DFT results

| crystal | system | functional | remark | result |
|---|---|---|---|---|
| amorphous indium-gallium oxide (1:5 In:Ga) | O atom (neighbours Ga at 1.88 Å (which has 4 O), Ga at 1.90 Å (4 O), Ga at 1.93 Å (4 O); 3.81 Å from the defect) at an O vacancy (charge +2; the missing O was bonded to 3 Ga; nearest metals Ga at 1.7 Å, Ga at 2.1 Å, Ga at 2.2 Å, Ga at 2.5 Å and Ga at 3.3 Å) | r²SCAN | such values missed their lab check; a learned potential made the glass | ¹⁷O NMR quadrupolar coupling parameter C_Q 4.65 MHz; η_Q 0.32 |
| amorphous In-Ga oxide (In:Ga = 1:2) | O atom (bonded to 2 In and 1 Ga; 3.94 Å from the defect) at an O vacancy holding two H (charge 0; as two H on metals; the missing O was bonded to 3 Ga; nearest metals Ga at 1.9 Å, Ga at 2.3 Å, Ga at 2.4 Å, Ga at 2.9 Å and Ga at 3.0 Å) | r²SCAN | such values missed their lab check; a learned potential made the glass | ¹⁷O NMR quadrupolar coupling parameter C_Q 4.39 MHz; η_Q 0.61 |
| amorphous indium-gallium oxide (1:1 In:Ga) | O atom (bonded to 3 In and 1 Ga; 3.32 Å from the defect) at an O vacancy holding one H (charge -1; as H on metal; the missing O was bonded to 1 In and 2 Ga; nearest metals Ga at 1.7 Å, In at 2.0 Å, Ga at 3.0 Å, Ga at 3.5 Å and Ga at 3.5 Å) | LAK on r2SCAN geometries | such values missed their lab check; a learned potential made the glass; it may ionize in a larger cell; metals trap two of the electrons, and in HSE06 such forms are almost never as stable as charge +1; includes a lasting rearrangement of the glass | ¹⁷O NMR quadrupolar coupling parameter C_Q 2.65 MHz |
| amorphous In-Ga-Zn oxide (In:Ga:Zn = 3:1:2) | O atom (bonded to 2 In, 1 Ga and 1 Zn; 2.71 Å from the defect) at an O vacancy with one H 2.3 Å away (charge -1; as H on metal; the missing O was bonded to 3 In and 1 Ga; the metals nearest to the vacant site are Ga at 1.8 Å, In at 2.1 Å, In at 2.3 Å, In at 2.7 Å and Zn at 3.0 Å) | r²SCAN | such values missed their lab check; a learned potential made the glass; the structure isn't a minimum in HSE06; it may ionize in a larger cell; metals trap two of the electrons, and in HSE06 such forms are almost never as stable as charge +1; the sign means little, as η is near 1 | ¹⁷O NMR quadrupolar coupling parameter C_Q 3.80 MHz; η_Q 0.95 |
| amorphous gallium-zinc oxide (2:1 Ga:Zn) | O atom (bonded to 2 Ga and 1 Zn at 1.84 to 1.96 Å) (the lower in coupling of 2 such), quenched, defect-free, sample ID 8 | HSE06 on r2SCAN geometries | such values missed their lab check; a learned potential made the glass | ¹⁷O NMR quadrupolar coupling parameter C_Q 2.67 MHz |
| amorphous indium-gallium oxide (3:1 In:Ga) | O atom (bonded to 4 In; 3.66 Å from the defect) at an O vacancy holding two H (charge +2; as one H on metal and a hydroxyl; the missing O was bonded to 4 In; nearest metals In at 2.2 Å, In at 2.2 Å, In at 2.2 Å, In at 2.7 Å and In at 3.8 Å) | LAK on r2SCAN geometries | such values missed their lab check; a learned potential made the glass; the sign means little, as η is near 1 | ¹⁷O NMR quadrupolar coupling parameter C_Q 1.55 MHz |
| amorphous mixed oxide of indium, gallium and zinc in the atomic proportions 2:3:1 | O atom (bonded to 2 In and 2 Zn at 1.97 to 2.21 Å), quenched, defect-free, sample ID 6 | r²SCAN | such values missed their lab check; a learned potential made the glass | ¹⁷O NMR quadrupolar coupling parameter C_Q -2.24 MHz; η_Q 0.71 |
| amorphous In-Ga-Zn oxide (In:Ga:Zn = 3:1:1) | O atom (bonded to 2 In and 1 Ga at 1.96 to 2.07 Å), defect-free, quenched sample 5 | r²SCAN | such values missed their lab check; a learned potential made the glass | ¹⁷O NMR quadrupolar coupling parameter C_Q 4.94 MHz; η_Q 0.50 |
| amorphous gallium-zinc oxide (1:1 Ga:Zn) | O atom (bonded to 2 Ga and 1 Zn; to 2 Ga and 2 Zn without the defect; 3.78 Å from the defect) at an O vacancy (charge +2; the missing O was bonded to 2 Ga and 1 Zn; nearest metals Ga at 1.6 Å, Ga at 2.0 Å, Zn at 2.0 Å, Zn at 3.0 Å and Zn at 3.4 Å) | r²SCAN | such values missed their lab check; a learned potential made the glass; includes a lasting rearrangement of the glass | ¹⁷O NMR quadrupolar coupling parameter C_Q 4.76 MHz; η_Q 0.59 |
| amorphous gallium-zinc oxide (1:5 Ga:Zn) | O atom (bonded to 1 Ga and 3 Zn; to 1 Ga and 2 Zn without the defect; 3.61 Å from the defect) at interstitial H (charge -1; as a hydroxyl; nearest metals Zn at 2.4 Å, Zn at 2.5 Å, Zn at 2.5 Å, Zn at 2.6 Å and Ga at 2.8 Å) | r²SCAN | such values missed their lab check; a learned potential made the glass; metals trap two of the electrons, and in HSE06 such forms are almost never as stable as charge +1; includes a lasting rearrangement of the glass; the sign means little, as η is near 1 | ¹⁷O NMR quadrupolar coupling parameter C_Q 2.97 MHz; η_Q 0.91 |
| amorphous mixed oxide of indium, gallium and zinc in the atomic proportions 4:1:1 | O atom (bonded to 1 In and 2 Ga; 2.76 Å from the defect) at an O vacancy holding one H (charge +1; as H on metal; the missing O was bonded to 2 In and 1 Ga; nearest metals Ga at 1.7 Å, In at 2.4 Å, In at 2.6 Å, In at 3.3 Å and In at 3.6 Å) | r²SCAN | such values missed their lab check; a learned potential made the glass | ¹⁷O NMR quadrupolar coupling parameter C_Q 4.53 MHz; η_Q 0.56 |
| amorphous In-Ga-Zn oxide (In:Ga:Zn = 1:4:1) | O atom (bonded to 1 In and 3 Ga; to 1 In and 2 Ga without the defect; 2.65 Å from the defect) at an O vacancy holding two H (charge 0; as two H on metals; the missing O was bonded to 2 Ga and 1 Zn; nearest metals Ga at 1.8 Å, Ga at 2.4 Å, Zn at 2.6 Å, Ga at 3.0 Å and Ga at 3.6 Å) | HSE06 on r2SCAN geometries | such values missed their lab check; a learned potential made the glass; includes a lasting rearrangement of the glass | ¹⁷O NMR quadrupolar coupling parameter C_Q -1.69 MHz |
| amorphous indium-gallium oxide (2:1 In:Ga) | O atom (bonded to 2 In and 1 Ga; 2.29 Å from the defect) at interstitial H (charge +1; as a hydroxyl; nearest metals In at 2.4 Å, In at 2.4 Å, In at 2.7 Å, Ga at 2.7 Å and Ga at 2.9 Å) | LAK on r2SCAN geometries | such values missed their lab check; a learned potential made the glass | ¹⁷O NMR quadrupolar coupling parameter C_Q 5.59 MHz |
| amorphous In2O3 | O atom (bonded to 4 In at 2.14 to 2.20 Å), defect-free, quenched sample 7 | HSE06 on r2SCAN geometries | such values missed their lab check; a learned potential made the glass | ¹⁷O NMR quadrupolar coupling parameter C_Q 2.66 MHz |
| amorphous gallium-zinc oxide (1:2 Ga:Zn) | O atom (bonded to 2 Ga and 1 Zn; 2.75 Å from the defect) at an O vacancy holding two H (charge 0; as two H on metals; the missing O was bonded to 4 Zn; nearest metals Zn at 1.6 Å, Zn at 1.8 Å, Zn at 2.3 Å, Zn at 2.6 Å and Zn at 3.4 Å) | HSE06 on r2SCAN geometries | such values missed their lab check; a learned potential made the glass; the sign means little, as η is near 1 | ¹⁷O NMR quadrupolar coupling parameter C_Q 5.23 MHz |
| amorphous mixed oxide of indium, gallium and zinc in the atomic proportions 1:1:4 | O atom (bonded to 2 Ga and 1 Zn at 1.84 to 1.95 Å), quenched, defect-free, sample ID 5 | HSE06 on r2SCAN geometries | such values missed their lab check; a learned potential made the glass; the sign means little, as η is near 1 | ¹⁷O NMR quadrupolar coupling parameter C_Q 5.59 MHz |
| amorphous Ga2O3 | O atom (bonded to 3 Ga; 3.05 Å from the defect) at an O vacancy with one H 2.1 Å away (charge -1; as H on metal; the missing O was bonded to 3 Ga; the metals nearest to the vacant site are Ga at 1.4 Å, Ga at 1.6 Å, Ga at 2.2 Å, Ga at 3.2 Å and Ga at 3.6 Å) | HSE06 on r2SCAN geometries | such values missed their lab check; a learned potential made the glass; metals trap two of the electrons | ¹⁷O NMR quadrupolar coupling parameter C_Q 5.83 MHz |
| amorphous mixed oxide of indium, gallium and zinc in the atomic proportions 2:1:3 | O atom (bonded to 3 In and 1 Zn; 3.22 Å from the defect) at an O vacancy holding one H (charge -1; as H on metal; the missing O was bonded to 2 In, 1 Ga and 1 Zn; nearest metals In at 2.0 Å, In at 2.2 Å, Zn at 2.5 Å, Ga at 3.0 Å and Zn at 3.1 Å) | r²SCAN | such values missed their lab check; a learned potential made the glass; metals trap two of the electrons, and in HSE06 such forms are almost never as stable as charge +1 | ¹⁷O NMR quadrupolar coupling parameter C_Q 2.62 MHz; η_Q 0.46 |
| amorphous mixed oxide of indium, gallium and zinc in the atomic proportions 3:2:1 | O atom (bonded to 4 In; 2.51 Å from the defect) at interstitial H (charge -1; as H on metal; nearest metals In at 1.9 Å, In at 2.2 Å, In at 2.7 Å, In at 2.8 Å and Ga at 2.9 Å) | HSE06 on r2SCAN geometries | such values missed their lab check; a learned potential made the glass; usually not the lowest form at this charge | ¹⁷O NMR quadrupolar coupling parameter C_Q 2.69 MHz |
| amorphous indium-zinc oxide (1:1 In:Zn) | O atom (bonded to 1 In and 3 Zn; 3.55 Å from the defect) at interstitial H (charge -1; as H on metal; nearest metals In at 1.8 Å, In at 1.9 Å, Zn at 2.9 Å, Zn at 3.0 Å and Zn at 3.2 Å) | r²SCAN | such values missed their lab check; a learned potential made the glass; usually not the lowest form at this charge | ¹⁷O NMR quadrupolar coupling parameter C_Q 2.91 MHz; η_Q 0.70 |
| amorphous InGaZnO4 | O atom (bonded to 2 In and 1 Zn; 2.83 Å from the defect) at an O vacancy holding one H (charge -1; as H on metal; the missing O was bonded to 2 In, 1 Ga and 1 Zn; nearest metals In at 1.8 Å, Zn at 1.9 Å, Ga at 2.3 Å, In at 2.6 Å and Zn at 3.0 Å) | r²SCAN | such values missed their lab check; a learned potential made the glass; it may ionize in a larger cell; metals trap two of the electrons, and in HSE06 such forms are almost never as stable as charge +1 | ¹⁷O NMR quadrupolar coupling parameter C_Q 4.97 MHz; η_Q 0.54 |
| amorphous indium-zinc oxide (5:1 In:Zn) | O atom (bonded to 3 In at 2.07 to 2.15 Å), quenched, defect-free, sample ID 6 | HSE06 on r2SCAN geometries | such values missed their lab check; a learned potential made the glass | ¹⁷O NMR quadrupolar coupling parameter C_Q 4.44 MHz |
| amorphous In-Ga-Zn oxide (In:Ga:Zn = 1:3:2) | O atom (bonded to 3 Ga at 1.83 to 2.00 Å), defect-free, quenched sample 6 | r²SCAN | such values missed their lab check; a learned potential made the glass | ¹⁷O NMR quadrupolar coupling parameter C_Q 3.80 MHz; η_Q 0.83 |
| amorphous indium-zinc oxide (1:3 In:Zn) | O atom (bonded to 2 In and 2 Zn; 3.50 Å from the defect) at an O vacancy holding two H (charge 0; as two H on metals; the missing O was bonded to 4 Zn; nearest metals Zn at 1.7 Å, Zn at 2.0 Å, Zn at 2.5 Å, Zn at 3.1 Å and Zn at 3.4 Å) | LAK on r2SCAN geometries | such values missed their lab check; a learned potential made the glass; includes a lasting rearrangement of the glass; the sign means little, as η is near 1 | ¹⁷O NMR quadrupolar coupling parameter C_Q 0.99 MHz |